{"formula": "Y2S2Se", "sg": "No. 71", "xc": "GGA-PBEsol", "G_VRH [GPa]": 26.14, "VRH Young's modulus [GPa]": 67.51, "Hill-averaged Poisson ratio": 0.291, "longitudinal sound velocity vl (polycrystalline) [km s⁻¹]": 4.719, "shear sound speed (polycrystalline) [km s⁻¹]": 2.560}
{"formula": "BaTl2Se4", "sg": "No. 66", "xc": "r²SCAN", "V/N [Å3/atom]": 32.9}
{"formula": "Ba4SeTe3", "sg": "No. 47", "case": "-2.4% (001) biaxial strain, out-of-plane dimension fixed", "xc": "GGA-PBEsol", "remark": "without LO-TO splitting", "highest Γ-point phonon frequency [1/cm]": 131}
{"formula": "MgCuAl", "sg": "No. 74", "case": "at p = 10 GPa", "xc": "optB88-vdW", "near-Fermi-level density of states (DOS, window half-width ≈ 0.2 eV) [states/eV per atom]": 0.214}
{"formula": "Mg3ZnO4", "sg": "No. 123", "xc": "SevenNet-l3i5 (machine-learned potential)", "ΔEf [eV/atom]": -2.35}
{"formula": "Ga4AlBN6", "sg": "No. 146", "case": "[0001] axis strained uniaxially by +1%", "xc": "DD-r2SCANH", "theoretical lowest direct bandgap [eV]": 4.559}
{"formula": "Cu2CdSiSe4", "sg": "I-42m", "xc": "PET-OMat-S+D3(BJ) (machine-learned potential)", "elastic modulus C44 [GPa]": 32.51, "Hill-averaged Poisson ratio": 0.350, "longitudinal sound velocity vl (polycrystalline) [km s⁻¹]": 4.239, "shear sound speed (polycrystalline) [km s⁻¹]": 2.034, "Debye temperature from elastic constants [K]": 242.7}
{"formula": "BaWO3", "sg": "No. 221", "xc": "WC", "ΔEf [eV/atom]": -2.46}
{"formula": "Cr8Al3B", "sg": "No. 89", "xc": "GGA-PBEsol", "near-Fermi-level density of states (DOS, window half-width ≈ 0.4 eV) [states/eV per atom]": 0.950, "G_VRH [GPa]": 73.32, "VRH Young's modulus [GPa]": 195.5, "elastic modulus C11 [GPa]": 267.2, "elastic modulus C12 [GPa]": 203.9, "elastic modulus C13 [GPa]": 118.2}
{"formula": "Ti4GaC2As", "sg": "P-6m2", "xc": "r²SCAN", "ΔEf [eV/atom]": -0.95}
{"formula": "Pb3Ge2Si", "sg": "No. 156", "case": "in the unit cell of Sn3Ge2Si", "xc": "r²SCAN", "near-Fermi-level density of states (DOS, window half-width ≈ 0.2 eV) [states/eV per atom]": 0.072}
{"formula": "strontium peroxide", "sg": "No. 63", "case": "[100] axis strained uniaxially by -1%", "xc": "B3LYP", "theoretical lowest direct bandgap [eV]": 5.061}
{"formula": "KNaPH", "sg": "No. 156", "xc": "r²SCAN", "lattice parameter along the a axis [Å]": 4.961, "lattice parameter c [Å]": 4.314, "theoretical density [g/cc]": 1.699, "nearest-neighbor distance averaged over all atoms [Å]": 2.175}
{"formula": "RbCuSe", "sg": "No. 194", "xc": "GGA-PBEsol", "bulk modulus [GPa]": 40}
{"formula": "Ba4Te3O", "sg": "No. 221", "xc": "PET-MAD-S 1.6+D3(BJ) (machine-learned potential)", "V/N [Å3/atom]": 38.9}
{"formula": "SnC7", "sg": "No. 215", "xc": "GGA-PBEsol", "bulk modulus [GPa]": 283}
{"formula": "KLaO2", "sg": "No. 194", "xc": "r2SCAN+D4", "static dielectric constant ε0": 17.1}
{"formula": "V2Al3", "sg": "C2/m", "case": "-2% uniaxial strain along [001]", "xc": "r²SCAN", "remark": "without LO-TO splitting", "highest Γ-point phonon frequency [1/cm]": 385}
{"formula": "Sr4Ir4CdInSi2", "sg": "No. 107", "xc": "r2SCAN+SOC", "near-Fermi-level density of states (DOS, window half-width ≈ 0.4 eV) [states/eV per atom]": 0.385}
{"formula": "Ti6PtPd", "sg": "No. 200", "xc": "GGA-PBEsol", "ΔEf [eV/atom]": -0.53}
{"formula": "B4 magnesium selenide", "case": "ε_biax = -1% in the (0001) plane", "measured": "unstrained MgSe (rock salt, Fm-3m): refractive index = 2.44 (at 589 nm); unstrained MgSe (rock-salt, Fm-3m): electronic permittivity = 5.95", "xc": "GGA-PBEsol", "lowest q = 0 optical phonon frequency ν_opt (minus sign if imaginary) [1/cm]": 51.85, "mean high-frequency relative permittivity": 4.754, "polarization-averaged long-wavelength refractive index": 2.180, "birefringence (ne − no)": 0.029}
{"formula": "CaIn2P2", "sg": "No. 166", "xc": "PBEsol on HSE06 bands + spin-orbit coupling", "remark": "doubtful", "mobility of holes parallel to the basal plane at T = 300 K [cm² V⁻¹ s⁻¹]": 137.6}
{"formula": "NaAgPo", "sg": "P4/nmm", "xc": "HSE", "remark": "doubtful: the gap is so narrow that the bands may be inverted", "effective mass of electrons [m₀]": 0.04}
{"formula": "Pd3Cd2", "sg": "No. 139", "xc": "vdW-DF-C09", "near-Fermi-level density of states (DOS, window half-width ≈ 0.2 eV) [states/eV per atom]": 0.301}